Relaxed structures from a DFT study of W on Hf's site near the interface of amorphous HfO2 on monolayer WS2

They can include metastable forms and reference structures, such as a clean host or a free molecule. Learned potentials proposed many of the starting structures, and made any amorphous part.

A periodic cell (H8Hf45O96S32W17), relaxed in r2SCAN+rVV10:
198
Lattice="12.6808 0 0 0 10.9819 0 0 0 19.6542" pbc="T T T"
S 1.365 1.476 1.53
S 4.517 1.481 1.537
S 7.686 1.476 1.51
S 10.88 1.481 1.53
S 6.102 4.216 1.522
S 9.293 4.201 1.513
S 12.47 4.207 1.518
S 10.876 6.95 1.484
S 1.373 6.961 1.51
S 4.513 6.982 1.546
S 7.685 6.963 1.5
S 2.958 9.725 1.522
S 6.105 9.727 1.542
S 9.289 9.735 1.508
S 12.475 9.721 1.487
S 2.943 4.217 1.551
W 10.888 8.79 3.038
W 2.939 0.563 3.104
W 6.109 0.568 3.097
W 9.279 0.57 3.075
W 12.458 0.55 3.084
W 1.36 3.3 3.108
W 4.532 3.306 3.105
W 7.699 3.309 3.073
W 10.876 3.311 3.092
W 9.28 6.045 3.053
W 12.463 6.048 3.066
W 2.946 6.052 3.102
W 6.112 6.053 3.081
W 1.367 8.794 3.067
W 4.53 8.804 3.103
W 7.697 8.793 3.067
S 7.697 1.488 4.649
S 6.127 4.23 4.649
S 9.282 4.231 4.639
S 1.356 6.97 4.646
S 7.708 6.966 4.63
S 10.857 6.962 4.599
S 9.3 9.689 4.593
S 12.461 9.686 4.615
S 1.337 1.46 4.657
S 4.527 1.476 4.671
S 10.854 1.47 4.651
S 2.953 4.223 4.675
S 12.453 4.238 4.654
S 4.539 6.968 4.661
S 2.934 9.706 4.658
S 6.129 9.711 4.661
H 9.04 10.291 6.684
H 11.277 7.445 6.935
O 2.499 2.055 7.231
O 11.835 10.74 7.304
O 12.075 2.642 7.351
O 12.133 7.54 7.373
O 9.113 10.94 7.395
H 6.269 5.434 7.451
O 1.642 4.799 7.602
H 8.764 5.063 7.635
O 6.582 6.34 7.617
Hf 10.685 1.328 7.686
O 3.621 6.651 7.689
O 5.35 3.893 7.836
O 4.276 9.831 7.825
O 1.862 9.783 7.969
Hf 3.047 0.53 8.343
O 5.126 1.135 8.313
Hf 1.056 2.879 8.35
O 9.246 2.896 8.264
Hf 3.624 4.747 8.313
O 11.036 5.029 8.255
O 7.515 9.063 8.449
Hf 12.585 9.351 8.386
Hf 0.224 5.892 8.556
Hf 6.564 2.57 8.728
Hf 3.241 8.263 8.667
Hf 5.931 10.264 8.877
W 9.497 4.564 9.064
O 1.293 7.524 9.098
O 9.067 6.555 9.204
O 7.467 0.713 9.291
O 1.038 1.133 9.305
Hf 7.146 7.167 9.252
O 10.654 8.825 9.398
Hf 9.07 10.08 9.429
O 10.483 0.659 9.545
O 2.95 3.209 9.601
O 7.582 4.351 9.594
O 5.26 8.145 9.6
O 0.516 4.313 9.814
O 3.71 5.526 10.2
O 3.134 0.154 10.344
O 0.381 9.728 10.34
O 12.156 6.529 10.445
O 5.931 2.579 10.573
O 11.28 3.038 10.733
O 3.035 8.268 10.793
O 8.389 8.487 10.816
O 5.746 10.572 10.814
O 10.091 5.232 10.933
Hf 10.164 7.31 10.875
O 6.512 6.21 11.048
Hf 1.108 0.522 11.212
O 8.47 2.551 11.236
Hf 0.801 7.978 11.185
Hf 4.618 6.957 11.313
Hf 10.254 1.564 11.395
O 8.794 10.861 11.351
Hf 7.049 1.057 11.532
Hf 3.003 3.943 11.495
Hf 6.934 4.166 11.597
Hf 12.136 4.624 11.59
Hf 4 10.152 11.885
O 1.497 5.271 11.983
O 1.798 2.263 12.109
O 11.558 8.254 12.101
O 12.02 0.68 12.28
O 4.933 4.262 12.313
O 5.248 8.578 12.505
O 2.008 10.177 12.477
Hf 8.222 9.244 12.763
O 9.237 7.314 12.948
O 1.424 7.81 13.03
O 4.528 0.584 13.09
O 8.268 4.638 13.076
O 3.719 6.556 13.115
O 6.769 2.433 13.158
O 7.13 10.842 13.256
O 9.793 1.616 13.397
O 12.275 3.534 13.381
O 12.044 6.065 13.517
O 9.909 9.751 13.561
O 2.836 3.946 13.714
Hf 1.828 6.012 13.969
Hf 1.297 2.559 14.143
Hf 11.02 7.867 14.055
Hf 11.163 0.275 14.182
O 6.015 5.917 14.17
Hf 8.516 2.955 14.334
Hf 8.034 6.249 14.421
Hf 5.013 7.701 14.351
O 7.176 8.277 14.419
Hf 1.59 9.394 14.384
Hf 5.879 0.844 14.519
Hf 4.69 4.375 14.473
O 12.229 9.481 14.589
O 1.665 0.493 14.67
O 3.563 9.093 14.826
Hf 11.546 4.736 15.116
O 9.953 6.113 15.145
O 4.764 2.434 15.209
O 0.935 4.55 15.293
O 12.413 1.726 15.373
O 3.483 5.782 15.447
O 1.453 7.469 15.361
O 10.16 3.247 15.502
O 7.748 4.479 15.53
O 7.511 1.735 15.612
O 5.705 10.258 15.742
O 10.165 0.487 15.863
O 9.841 8.676 15.922
O 2.231 2.555 16.121
O 11.971 6.626 16.229
O 5.236 7.752 16.367
O 7.829 6.878 16.502
O 5.277 4.458 16.64
Hf 7.095 8.847 16.619
O 1.632 9.63 16.631
Hf 1.25 0.686 16.724
Hf 3.897 9.475 16.858
Hf 11.196 2.077 17.058
O 11.813 4.115 17.14
Hf 10.164 7.067 17.103
Hf 4.2 2.419 17.156
Hf 0.816 7.704 17.205
O 3.314 0.49 17.327
Hf 1.2 3.964 17.279
O 8.057 10.483 17.261
O 12.059 0.083 17.441
Hf 7.183 5.032 17.363
Hf 3.796 5.959 17.436
Hf 10.236 10.146 17.403
Hf 7.719 1.517 17.581
O 1.59 5.907 17.817
O 3.063 7.879 17.804
O 11.603 8.388 17.94
O 5.769 1.554 17.989
O 0.501 2.205 18.015
O 3.212 3.984 18.063
O 9.738 1.257 18.233
O 7.819 3.408 18.191
O 9.169 5.622 18.238
O 5.649 9.318 18.183
O 8.953 8.441 18.294
O 5.644 6.08 18.531
H 9.545 4.833 18.645
H 5.862 10.143 18.641
H 5.794 6.925 18.974
H 8.822 8.207 19.218

A periodic cell (H8Hf45O96S32W17), relaxed in r2SCAN+rVV10:
198
Lattice="12.6808 0 0 0 10.9819 0 0 0 19.6542" pbc="T T T"
S 1.33 1.446 1.517
S 4.482 1.449 1.515
S 7.659 1.449 1.473
S 10.85 1.449 1.528
S 2.908 4.185 1.537
S 6.075 4.179 1.501
S 9.271 4.174 1.503
S 12.438 4.175 1.515
S 1.339 6.93 1.504
S 4.485 6.95 1.517
S 7.665 6.932 1.481
S 10.852 6.921 1.475
S 2.923 9.691 1.506
S 6.079 9.696 1.515
S 9.27 9.698 1.498
S 12.449 9.693 1.48
W 9.259 6.019 3.042
W 7.659 8.763 3.046
W 10.874 8.753 3.032
W 2.901 0.533 3.084
W 6.09 0.538 3.064
W 9.225 0.546 3.058
W 12.434 0.515 3.075
W 1.334 3.265 3.099
W 4.497 3.274 3.083
W 7.672 3.27 3.052
W 10.841 3.28 3.086
W 2.922 6.02 3.084
W 6.081 6.02 3.055
W 12.424 6.019 3.06
W 1.332 8.764 3.058
W 4.508 8.775 3.074
S 1.311 1.427 4.644
S 4.503 1.44 4.641
S 10.812 1.432 4.641
S 7.655 1.451 4.627
S 6.098 4.196 4.624
S 9.246 4.203 4.625
S 12.426 4.204 4.643
S 1.332 6.936 4.632
S 4.519 6.942 4.629
S 7.675 6.938 4.605
S 10.83 6.935 4.599
S 2.913 9.673 4.634
S 6.098 9.686 4.637
S 9.268 9.655 4.572
S 12.436 9.658 4.615
S 2.93 4.195 4.661
H 9.016 10.094 6.738
H 8.596 3.301 6.934
H 11.278 7.435 6.944
O 2.438 2.027 7.256
O 11.954 2.646 7.44
O 9.079 10.785 7.408
O 11.774 10.782 7.401
H 6.312 5.345 7.498
O 12.088 7.528 7.465
Hf 10.527 1.336 7.59
O 8.536 2.564 7.562
O 3.619 6.613 7.55
O 1.542 4.775 7.661
O 6.859 6.137 7.652
O 4.245 9.773 7.816
O 5.366 3.929 7.91
O 1.852 9.759 7.985
O 5.144 1.091 8.233
Hf 3.566 4.746 8.245
Hf 3.022 0.489 8.337
Hf 0.99 2.851 8.362
O 10.958 5 8.428
Hf 12.583 9.37 8.413
O 7.547 9.029 8.451
Hf 6.57 2.522 8.635
Hf 0.146 5.867 8.638
Hf 3.253 8.165 8.646
Hf 5.936 10.2 8.765
O 1.318 7.474 9.105
Hf 7.204 7.152 9.235
O 1.038 1.115 9.335
O 7.414 0.69 9.372
O 9.128 6.546 9.388
O 10.273 0.866 9.498
O 5.265 7.983 9.5
O 10.677 8.949 9.492
Hf 9.039 10.129 9.457
O 2.941 3.222 9.572
W 9.722 4.658 9.715
O 7.946 4.067 9.785
O 0.465 4.22 9.953
O 3.523 5.65 10.066
O 3.168 0.149 10.342
O 0.453 9.713 10.369
O 12.187 6.576 10.494
O 5.963 2.598 10.571
O 10.832 3.259 10.711
O 5.744 10.354 10.699
O 3.093 8.293 10.801
O 6.574 6.133 10.938
O 8.401 8.573 10.895
Hf 10.211 7.509 10.997
Hf 1.143 0.532 11.232
Hf 0.889 7.965 11.202
Hf 4.656 6.828 11.298
Hf 2.905 4.002 11.419
O 10.226 5.457 11.387
O 8.758 10.934 11.375
Hf 6.805 0.962 11.497
Hf 10.138 1.568 11.473
Hf 6.841 4.17 11.697
Hf 12.179 4.707 11.748
Hf 4.027 10.072 11.849
O 8.238 2.46 11.865
O 1.499 5.369 12.03
O 1.803 2.293 12.122
O 4.801 4.558 12.057
O 11.98 0.751 12.163
O 11.65 8.319 12.169
O 5.29 8.511 12.477
O 2.097 10.247 12.526
O 4.917 0.653 12.771
Hf 8.266 9.357 12.855
O 8.315 4.756 13.033
O 9.285 7.449 13.027
O 3.676 6.658 13.08
O 1.438 7.867 13.077
O 7.291 0.082 13.346
O 12.32 3.531 13.391
O 9.957 1.694 13.483
O 6.359 3.016 13.491
O 12.08 6.081 13.531
O 9.996 9.84 13.562
O 2.94 3.946 13.707
Hf 1.915 6.066 14.021
O 6.05 5.915 14.059
Hf 11.082 7.912 14.133
Hf 11.274 0.338 14.201
Hf 1.378 2.611 14.189
Hf 8.507 3.002 14.195
Hf 4.986 7.652 14.348
Hf 4.856 4.23 14.426
Hf 8.065 6.303 14.405
O 7.17 8.35 14.442
Hf 1.644 9.434 14.417
Hf 5.883 0.889 14.581
O 12.292 9.528 14.643
O 1.686 0.554 14.689
O 3.631 9.181 14.802
Hf 11.553 4.765 15.128
O 4.59 2.289 15.248
O 9.982 6.145 15.155
O 0.978 4.579 15.295
O 12.447 1.798 15.398
O 3.611 5.871 15.393
O 1.543 7.517 15.399
O 7.511 1.784 15.54
O 10.136 3.307 15.47
O 7.812 4.526 15.48
O 10.218 0.518 15.843
O 5.695 10.331 15.772
O 9.889 8.698 15.903
O 2.218 2.59 16.186
O 11.997 6.733 16.169
O 5.243 7.784 16.368
O 5.328 4.373 16.541
O 7.842 6.902 16.488
Hf 7.101 8.855 16.626
O 1.667 9.68 16.64
Hf 1.256 0.739 16.77
Hf 3.92 9.527 16.876
Hf 11.184 2.131 17.045
O 11.809 4.189 17.127
Hf 10.182 7.098 17.109
Hf 4.203 2.444 17.209
Hf 0.834 7.765 17.221
O 8.087 10.51 17.167
Hf 1.204 4.016 17.308
Hf 7.233 5.02 17.309
O 12.079 0.121 17.446
O 3.306 0.525 17.401
Hf 3.821 6.028 17.387
Hf 10.254 10.184 17.392
Hf 7.741 1.533 17.522
O 1.592 5.967 17.793
O 3.088 7.921 17.809
O 5.809 1.58 17.974
O 0.464 2.27 18.037
O 3.235 4.072 18.034
O 11.607 8.414 17.955
O 7.901 3.41 18.127
O 9.745 1.253 18.203
O 9.171 5.656 18.228
O 5.665 9.364 18.178
O 8.94 8.484 18.253
O 5.664 6.01 18.46
H 9.54 4.895 18.693
H 5.875 10.178 18.659
H 5.825 6.733 19.08
H 8.809 8.288 19.188

A periodic cell (H8Hf45O96S32W17), relaxed in r2SCAN+rVV10:
198
Lattice="12.6808 0 0 0 10.9819 0 0 0 19.6542" pbc="T T T"
S 1.345 1.409 1.519
S 4.495 1.412 1.523
S 7.665 1.414 1.474
S 10.86 1.412 1.527
S 2.919 4.149 1.544
S 6.081 4.146 1.505
S 9.277 4.134 1.498
S 12.452 4.138 1.512
S 1.352 6.894 1.504
S 4.49 6.914 1.533
S 7.669 6.897 1.482
S 10.863 6.883 1.467
S 2.938 9.656 1.512
S 6.084 9.658 1.519
S 9.277 9.665 1.498
S 12.463 9.656 1.476
W 9.267 5.982 3.034
W 7.67 8.727 3.046
W 10.883 8.717 3.023
W 2.913 0.496 3.091
W 6.104 0.502 3.072
W 9.232 0.511 3.057
W 12.449 0.478 3.072
W 1.34 3.228 3.102
W 4.51 3.239 3.091
W 7.678 3.234 3.054
W 10.853 3.248 3.082
W 2.929 5.984 3.093
W 6.092 5.984 3.063
W 12.436 5.982 3.056
W 1.345 8.728 3.058
W 4.514 8.738 3.086
S 1.32 1.39 4.65
S 4.514 1.404 4.65
S 7.67 1.421 4.637
S 10.823 1.399 4.635
S 6.111 4.16 4.63
S 9.257 4.168 4.622
S 12.434 4.172 4.642
S 1.336 6.901 4.635
S 4.526 6.902 4.643
S 7.69 6.902 4.606
S 10.837 6.898 4.589
S 2.92 9.636 4.642
S 6.112 9.648 4.643
S 9.281 9.618 4.565
S 12.444 9.619 4.607
S 2.935 4.156 4.666
H 9.037 10.045 6.7
H 11.236 7.433 6.911
H 8.781 3.371 7.087
O 2.463 2.068 7.258
O 11.827 10.724 7.32
O 11.973 2.64 7.413
H 6.269 5.413 7.432
O 12.054 7.488 7.423
O 9.129 10.725 7.378
Hf 10.597 1.275 7.532
O 8.658 2.584 7.641
O 6.695 6.277 7.577
O 1.522 4.786 7.661
O 3.61 6.607 7.655
O 5.312 3.893 7.826
O 4.258 9.783 7.834
O 1.852 9.762 7.972
O 5.15 1.072 8.239
Hf 3.05 0.514 8.322
Hf 3.554 4.714 8.286
Hf 0.996 2.859 8.368
Hf 12.583 9.316 8.395
O 7.537 8.974 8.489
Hf 6.578 2.541 8.566
Hf 0.036 5.815 8.634
Hf 3.201 8.21 8.641
O 10.856 4.914 8.651
Hf 5.936 10.183 8.854
O 1.246 7.466 9.09
Hf 7.192 7.064 9.249
O 7.474 0.652 9.275
O 1.028 1.109 9.308
O 10.398 0.768 9.44
Hf 9.069 10.081 9.416
O 7.619 4.337 9.528
O 9.085 6.416 9.51
O 10.675 8.856 9.459
O 2.955 3.188 9.607
O 5.275 8.098 9.58
O 0.571 4.263 9.945
W 9.548 4.395 9.887
O 3.683 5.537 10.174
O 3.154 0.168 10.326
O 0.417 9.712 10.351
O 6.002 2.559 10.483
O 12.147 6.537 10.512
O 11.126 3.215 10.692
O 3.031 8.278 10.766
O 5.757 10.581 10.791
O 8.413 8.566 10.878
O 8.642 2.774 11.039
O 6.466 6.172 11.027
Hf 10.184 7.396 10.975
Hf 1.164 0.524 11.202
Hf 0.851 7.959 11.194
Hf 10.334 1.553 11.345
Hf 4.599 6.969 11.294
O 8.859 10.961 11.339
Hf 7.077 1.055 11.413
Hf 2.953 3.978 11.468
O 10.225 5.322 11.453
Hf 6.838 4.155 11.563
Hf 12.23 4.681 11.714
Hf 4.02 10.18 11.88
O 1.527 5.405 12.001
O 1.791 2.294 12.116
O 12.045 0.751 12.22
O 11.626 8.288 12.162
O 4.891 4.224 12.299
O 5.23 8.592 12.489
O 2.049 10.22 12.494
Hf 8.249 9.306 12.799
O 6.879 2.43 13.016
O 9.276 7.396 13.005
O 1.502 7.872 13.048
O 4.517 0.633 13.065
O 8.181 4.69 13.052
O 3.759 6.544 13.135
O 7.098 10.871 13.177
O 9.809 1.691 13.32
O 12.319 3.561 13.417
O 12.176 6.131 13.636
O 9.946 9.835 13.553
O 2.801 4.016 13.714
Hf 1.812 6.072 14.014
Hf 11.056 7.939 14.099
Hf 11.18 0.367 14.175
Hf 1.346 2.587 14.174
O 6.028 5.96 14.188
Hf 8.54 3.022 14.298
Hf 5.025 7.744 14.348
Hf 8.057 6.289 14.416
O 7.187 8.322 14.413
Hf 1.605 9.445 14.402
Hf 5.893 0.888 14.466
Hf 4.657 4.468 14.468
O 12.249 9.585 14.584
O 1.72 0.538 14.685
O 3.563 9.103 14.841
O 9.998 6.163 15.148
O 4.795 2.504 15.15
Hf 11.572 4.778 15.195
O 12.45 1.757 15.38
O 0.956 4.576 15.35
O 1.378 7.533 15.394
O 7.525 1.789 15.539
O 10.189 3.272 15.48
O 7.806 4.528 15.524
O 3.466 5.856 15.479
O 5.709 10.304 15.681
O 10.182 0.543 15.839
O 9.923 8.707 15.895
O 2.27 2.595 16.134
O 11.987 6.577 16.393
O 5.251 7.8 16.374
O 7.857 6.927 16.49
O 5.295 4.511 16.605
Hf 7.087 8.887 16.618
Hf 1.283 0.722 16.742
O 1.648 9.672 16.658
Hf 3.906 9.518 16.862
Hf 11.225 2.096 17.071
Hf 4.24 2.466 17.118
Hf 10.171 7.111 17.131
O 11.832 4.103 17.18
O 8.081 10.527 17.165
O 3.349 0.535 17.314
Hf 1.235 3.992 17.32
Hf 0.831 7.738 17.265
O 12.073 0.123 17.433
Hf 7.21 5.069 17.351
Hf 10.257 10.184 17.387
Hf 7.75 1.555 17.519
Hf 3.817 6.004 17.464
O 3.074 7.922 17.813
O 5.807 1.577 17.927
O 1.631 5.935 17.857
O 0.546 2.22 18.032
O 11.601 8.458 17.954
O 7.846 3.434 18.147
O 3.259 4.013 18.06
O 9.747 1.269 18.213
O 9.17 5.66 18.243
O 5.656 9.432 18.154
O 8.941 8.509 18.263
O 5.68 6.084 18.523
H 5.847 10.283 18.577
H 9.54 4.894 18.699
H 5.84 6.819 19.127
H 8.818 8.36 19.207

A periodic cell (H8Hf45O96S32W17, charge +1, net moment 1 μB), relaxed in r2SCAN+rVV10:
198
Lattice="12.6808 0 0 0 10.9819 0 0 0 19.6542" pbc="T T T"
S 1.312 1.47 1.514
S 4.462 1.475 1.506
S 7.643 1.469 1.479
S 10.835 1.477 1.517
S 2.889 4.21 1.532
S 6.056 4.205 1.495
S 9.249 4.196 1.502
S 12.42 4.202 1.508
S 10.832 6.943 1.473
S 1.32 6.955 1.496
S 4.464 6.97 1.512
S 7.645 6.955 1.474
S 2.903 9.717 1.498
S 6.058 9.717 1.511
S 9.246 9.726 1.485
S 12.427 9.715 1.475
W 7.648 3.296 3.05
W 9.233 6.043 3.039
W 7.648 8.786 3.039
W 10.841 8.783 3.024
W 12.411 0.543 3.071
W 2.89 0.555 3.08
W 6.06 0.56 3.06
W 9.228 0.561 3.051
W 1.311 3.292 3.094
W 4.482 3.298 3.078
W 10.829 3.304 3.081
W 2.898 6.046 3.08
W 6.066 6.045 3.051
W 12.415 6.042 3.057
W 1.318 8.787 3.052
W 4.481 8.796 3.069
S 1.294 1.451 4.639
S 4.482 1.467 4.641
S 7.639 1.468 4.615
S 10.802 1.457 4.635
S 6.077 4.222 4.623
S 9.227 4.226 4.619
S 12.407 4.23 4.643
S 1.313 6.964 4.631
S 4.497 6.964 4.627
S 7.653 6.965 4.604
S 10.811 6.96 4.593
S 2.893 9.699 4.634
S 6.078 9.706 4.628
S 9.246 9.681 4.569
S 12.412 9.68 4.606
S 2.909 4.218 4.656
H 9.007 10.068 6.757
H 8.621 3.309 6.966
H 11.223 7.42 7.012
O 2.439 2.013 7.25
O 11.953 2.635 7.44
O 9.08 10.776 7.406
O 11.782 10.756 7.385
H 6.328 5.337 7.515
O 3.627 6.6 7.545
O 12.066 7.508 7.476
Hf 10.544 1.306 7.59
O 8.551 2.548 7.564
O 1.545 4.766 7.661
O 6.89 6.123 7.658
O 4.25 9.76 7.813
O 5.373 3.922 7.909
O 1.857 9.744 7.976
O 5.151 1.08 8.225
Hf 3.023 0.474 8.335
Hf 3.572 4.736 8.251
Hf 0.995 2.839 8.363
O 10.942 4.982 8.423
Hf 12.591 9.35 8.417
O 7.555 9.022 8.451
Hf 6.573 2.508 8.632
Hf 0.149 5.854 8.643
Hf 3.26 8.151 8.643
Hf 5.939 10.19 8.765
O 1.321 7.463 9.093
Hf 7.208 7.15 9.243
O 1.04 1.1 9.331
O 7.419 0.681 9.372
O 9.143 6.541 9.406
O 10.282 0.863 9.496
O 5.276 7.97 9.496
O 10.681 8.95 9.497
Hf 9.04 10.125 9.464
O 2.933 3.213 9.574
W 9.721 4.673 9.726
O 7.965 4.057 9.777
O 0.443 4.21 9.945
O 3.531 5.638 10.068
O 3.173 0.137 10.339
O 0.461 9.702 10.365
O 12.193 6.577 10.496
O 5.971 2.596 10.566
O 10.807 3.27 10.71
O 5.748 10.345 10.698
O 3.101 8.28 10.796
O 6.583 6.12 10.937
O 8.407 8.571 10.899
Hf 10.23 7.526 11.014
Hf 1.149 0.523 11.232
Hf 0.904 7.959 11.205
Hf 4.664 6.816 11.301
Hf 2.919 3.986 11.427
O 10.232 5.468 11.385
O 8.769 10.932 11.378
Hf 6.807 0.956 11.498
Hf 10.141 1.559 11.479
Hf 6.846 4.161 11.706
Hf 12.19 4.704 11.761
O 8.241 2.452 11.864
Hf 4.033 10.063 11.851
O 1.506 5.35 12.028
O 1.811 2.281 12.123
O 4.81 4.551 12.059
O 11.983 0.746 12.158
O 11.668 8.323 12.178
O 5.296 8.501 12.474
O 2.098 10.23 12.521
O 4.922 0.648 12.768
Hf 8.271 9.353 12.863
O 8.327 4.747 13.034
O 9.298 7.446 13.032
O 3.685 6.648 13.081
O 1.443 7.851 13.081
O 7.296 0.077 13.346
O 12.322 3.517 13.388
O 9.964 1.69 13.483
O 6.365 3.008 13.491
O 12.074 6.067 13.521
O 10.003 9.835 13.567
O 2.951 3.934 13.709
Hf 1.929 6.055 14.024
O 6.058 5.907 14.059
Hf 11.093 7.905 14.145
Hf 11.283 0.331 14.204
Hf 1.387 2.599 14.192
Hf 8.513 2.995 14.2
Hf 4.994 7.645 14.348
Hf 4.864 4.223 14.435
Hf 8.072 6.295 14.408
O 7.176 8.344 14.443
Hf 1.653 9.424 14.417
Hf 5.887 0.881 14.581
O 1.694 0.545 14.688
O 12.302 9.523 14.65
O 3.642 9.178 14.797
Hf 11.557 4.756 15.127
O 9.986 6.133 15.16
O 4.601 2.283 15.257
O 0.982 4.57 15.291
O 12.455 1.79 15.401
O 3.62 5.859 15.395
O 1.564 7.507 15.401
O 7.515 1.775 15.541
O 10.143 3.299 15.473
O 7.815 4.518 15.483
O 10.226 0.512 15.847
O 5.705 10.326 15.776
O 9.894 8.692 15.908
O 12.004 6.744 16.147
O 2.227 2.581 16.188
O 5.25 7.779 16.369
O 7.847 6.897 16.49
O 5.334 4.368 16.554
Hf 7.109 8.852 16.624
O 1.677 9.672 16.64
Hf 1.263 0.73 16.772
Hf 3.926 9.517 16.876
Hf 11.191 2.125 17.047
O 11.815 4.19 17.128
Hf 10.19 7.088 17.109
Hf 4.21 2.432 17.216
Hf 0.843 7.759 17.218
O 8.095 10.504 17.179
Hf 1.21 4.009 17.305
Hf 7.236 5.016 17.311
O 3.312 0.517 17.408
Hf 3.827 6.018 17.389
Hf 10.262 10.177 17.394
O 12.086 0.114 17.453
Hf 7.748 1.529 17.52
O 1.596 5.96 17.795
O 3.098 7.914 17.817
O 5.818 1.569 17.986
O 0.469 2.266 18.04
O 3.241 4.062 18.042
O 11.618 8.398 17.962
O 7.902 3.407 18.137
O 9.752 1.25 18.21
O 9.179 5.651 18.235
O 5.674 9.363 18.182
O 8.951 8.473 18.259
O 5.669 6.021 18.468
H 5.885 10.198 18.624
H 9.552 4.87 18.661
H 5.837 6.801 19.013
H 8.816 8.246 19.185

A periodic cell (H8Hf45O96S32W17, charge +1, net moment 1 μB), relaxed in r2SCAN+rVV10:
198
Lattice="12.6808 0 0 0 10.9819 0 0 0 19.6542" pbc="T T T"
S 1.319 1.406 1.53
S 4.468 1.412 1.526
S 7.642 1.406 1.494
S 10.84 1.413 1.53
S 2.893 4.147 1.549
S 6.055 4.146 1.51
S 9.251 4.134 1.507
S 12.427 4.139 1.517
S 1.327 6.893 1.51
S 4.462 6.909 1.539
S 7.643 6.895 1.488
S 10.836 6.882 1.478
S 2.91 9.656 1.517
S 6.057 9.652 1.528
S 9.247 9.665 1.503
S 12.434 9.653 1.486
W 9.236 5.982 3.043
W 10.846 8.72 3.033
W 2.895 0.493 3.099
W 6.064 0.496 3.081
W 9.23 0.501 3.065
W 12.417 0.479 3.084
W 1.314 3.23 3.109
W 4.486 3.236 3.097
W 7.651 3.237 3.061
W 10.833 3.245 3.087
W 2.898 5.982 3.1
W 6.068 5.983 3.07
W 12.418 5.98 3.065
W 1.322 8.725 3.066
W 4.484 8.734 3.094
W 7.649 8.723 3.055
S 7.646 1.412 4.634
S 10.807 1.4 4.641
S 6.083 4.16 4.638
S 9.232 4.167 4.627
S 1.31 6.901 4.646
S 7.662 6.9 4.617
S 10.811 6.896 4.596
S 6.084 9.643 4.649
S 9.251 9.617 4.578
S 12.415 9.615 4.615
S 1.296 1.389 4.657
S 4.487 1.404 4.661
S 2.91 4.154 4.673
S 12.408 4.171 4.652
S 4.498 6.898 4.651
S 2.894 9.635 4.653
H 9.027 10.058 6.717
H 11.168 7.426 6.991
H 8.799 3.398 7.122
O 2.473 2.067 7.258
O 11.831 10.717 7.321
O 11.984 2.642 7.41
H 6.281 5.424 7.449
O 12.019 7.478 7.445
O 9.124 10.75 7.382
Hf 10.617 1.269 7.545
O 6.712 6.287 7.588
O 8.685 2.626 7.701
O 1.535 4.795 7.668
O 3.62 6.609 7.664
O 5.33 3.904 7.843
O 4.264 9.789 7.838
O 1.855 9.76 7.972
O 5.161 1.08 8.242
Hf 3.053 0.512 8.326
Hf 3.569 4.72 8.306
Hf 1.009 2.86 8.37
Hf 12.587 9.31 8.403
O 7.546 8.979 8.501
Hf 6.579 2.539 8.585
O 10.844 4.886 8.626
Hf 0.056 5.816 8.638
Hf 3.209 8.216 8.643
Hf 5.942 10.185 8.864
O 1.248 7.463 9.082
O 7.477 0.658 9.285
O 1.029 1.11 9.307
Hf 7.197 7.066 9.269
O 10.404 0.785 9.449
Hf 9.067 10.097 9.428
O 9.113 6.439 9.504
O 10.677 8.877 9.471
O 2.942 3.197 9.616
O 7.64 4.401 9.572
O 5.284 8.103 9.584
O 0.54 4.264 9.935
W 9.561 4.437 9.876
O 3.701 5.532 10.191
O 3.157 0.174 10.329
O 0.423 9.712 10.351
O 6.005 2.579 10.491
O 12.141 6.544 10.511
O 11.093 3.245 10.678
O 3.029 8.28 10.761
O 5.761 10.59 10.798
O 8.416 8.578 10.889
O 8.628 2.771 11.038
Hf 10.194 7.433 10.991
O 6.47 6.188 11.057
Hf 1.163 0.528 11.205
Hf 0.855 7.962 11.199
Hf 4.599 6.984 11.304
O 8.865 10.974 11.349
Hf 7.08 1.066 11.427
Hf 10.326 1.569 11.358
O 10.197 5.343 11.441
Hf 2.967 3.974 11.487
Hf 6.833 4.163 11.6
Hf 12.229 4.693 11.725
Hf 4.024 10.197 11.892
O 1.526 5.393 11.999
O 1.797 2.295 12.121
O 12.043 0.763 12.218
O 11.635 8.301 12.172
O 4.895 4.215 12.323
O 5.223 8.604 12.5
O 2.05 10.223 12.495
Hf 8.249 9.314 12.815
O 6.879 2.44 13.031
O 9.281 7.405 13.015
O 1.503 7.872 13.049
O 4.522 0.653 13.067
O 8.189 4.693 13.061
O 3.757 6.546 13.138
O 7.102 10.882 13.187
O 9.808 1.7 13.329
O 12.312 3.558 13.409
O 12.162 6.125 13.614
O 9.95 9.84 13.562
O 2.804 4.018 13.725
Hf 1.819 6.074 14.017
Hf 11.061 7.941 14.117
Hf 11.183 0.371 14.182
Hf 1.347 2.588 14.18
O 6.026 5.961 14.195
Hf 8.54 3.027 14.316
Hf 8.054 6.298 14.426
Hf 5.022 7.747 14.357
O 7.183 8.327 14.419
Hf 1.608 9.449 14.404
Hf 5.893 0.895 14.479
Hf 4.659 4.468 14.49
O 12.252 9.589 14.595
O 1.718 0.544 14.689
O 3.567 9.117 14.845
O 4.796 2.506 15.172
Hf 11.569 4.783 15.191
O 9.989 6.159 15.154
O 0.951 4.582 15.346
O 12.449 1.766 15.387
O 1.394 7.537 15.391
O 10.189 3.277 15.491
O 7.797 4.534 15.534
O 3.466 5.862 15.486
O 7.523 1.793 15.553
O 5.71 10.313 15.695
O 10.184 0.549 15.845
O 9.915 8.712 15.902
O 2.268 2.601 16.141
O 11.982 6.615 16.347
O 5.249 7.808 16.381
O 7.854 6.934 16.498
O 5.29 4.517 16.625
Hf 7.087 8.897 16.625
Hf 1.28 0.728 16.748
O 1.647 9.678 16.66
Hf 3.904 9.524 16.869
Hf 11.223 2.107 17.077
Hf 4.235 2.469 17.137
Hf 10.168 7.113 17.132
O 11.828 4.126 17.181
O 8.082 10.535 17.182
O 3.343 0.541 17.329
Hf 1.231 4.001 17.32
Hf 0.829 7.749 17.259
O 12.071 0.13 17.443
Hf 7.204 5.078 17.362
Hf 10.256 10.19 17.391
Hf 7.747 1.563 17.532
Hf 3.812 6.011 17.473
O 3.072 7.929 17.823
O 1.619 5.946 17.856
O 5.804 1.581 17.95
O 0.536 2.233 18.037
O 11.6 8.453 17.962
O 3.25 4.022 18.072
O 9.746 1.281 18.223
O 7.838 3.444 18.164
O 5.656 9.439 18.165
O 9.168 5.668 18.255
O 8.941 8.511 18.269
O 5.675 6.105 18.536
H 5.847 10.299 18.569
H 9.541 4.888 18.684
H 5.838 6.885 19.08
H 8.817 8.336 19.208
